According to r2SCAN+U, ordered W0.5Mo1.5O3 (space group R3, no. 146) (temperature: 300) (remark: without scattering by spins) has a lattice thermal conductivity in its best direction at 300 K by the Boltzmann equation in r2SCAN+U of 27.94 W/(m K), a mean lattice thermal conductivity with one isotope of each element at 300 K by the Boltzmann equation in r2SCAN+U of 19.15 W/(m K), a lattice thermal conductivity along a at 300 K by the Boltzmann equation in r2SCAN+U of 14.21 W/(m K), a lattice thermal conductivity along b at 300 K by the Boltzmann equation in r2SCAN+U of 14.21 W/(m K) and a lattice thermal conductivity along c at 300 K by the Boltzmann equation in r2SCAN+U of 27.94 W/(m K).
According to r2SCAN+U, Ba2FeWO6 (space group I4/mmm, no. 139) (temperature: 300) (remark: without scattering by spins) has a lattice thermal conductivity in its best direction at 300 K by the Boltzmann equation in r2SCAN+U of 5.27 W/(m K), a mean lattice thermal conductivity with one isotope of each element at 300 K by the Boltzmann equation in r2SCAN+U of 4.75 W/(m K), a lattice thermal conductivity along a at 300 K by the Boltzmann equation in r2SCAN+U of 4.46 W/(m K), a lattice thermal conductivity along b at 300 K by the Boltzmann equation in r2SCAN+U of 4.46 W/(m K) and a lattice thermal conductivity along c at 300 K by the Boltzmann equation in r2SCAN+U of 5.27 W/(m K).